DFT results

r²SCAN+rVV10 gives the etch step (*Si)3SiH + HF(g) + NH3(g) → (*Si)3SiF + H2(g) + NH3(g) (HF replacing H, with NH3 as the proton's relay) on Si(111) covered by 1 ML H (one per top Si atom) (1.15 nm² cell) (remark: not checked against measurements) an E_ads of both molecules together before reaction (negative if bound) of -0.86 eV, a ΔE (separated reactants → separated products) of -1.02 eV, an E(adsorbed products) − E(separated reactants) of -1.21 eV and an energy required to desorb both product molecules into the gas phase of 0.19 eV. r²SCAN+rVV10 gives the etch step (*O)3Hf(OH) + HF(g) + H2O(g) → (*O)3HfF + H2O(g) + H2O(g) (HF replacing OH, with H2O as the proton's relay; Hf in place of the reacting Si atom) on α-cristobalite SiO2(101) with 4.9 single silanols per nm² (1.63 nm² cell) (remark: not checked against measurements; a lower adsorbed state, with the proton already passed, may exist) an energy of co-adsorption of both molecules prior to reaction (exothermic negative) of -1.75 eV. HSE06-D3(BJ)//r²SCAN+rVV10 predicts that the etch step (*N)2(*NH)Si(NH2) + HF(g) + NH3(g) → (*N)2SiF(NH2)···*NH2 + NH3(g) (HF adding across the Si-N back bond (to *NH), with NH3 as the proton's relay) on β-Si3N4 (0001) slab with 6.0 surface NH2 and 6.0 surface NH per square nanometer (1.50 nm² cell) (remark: not checked against measurements) has an E_ads of both molecules together before reaction (negative if bound) of -1.19 eV, a ΔE (separated reactants → separated products) of 0.38 eV, an E(adsorbed products) − E(separated reactants) of 0.06 eV and a desorption energy (E_des) of the gas-phase product of 0.32 eV.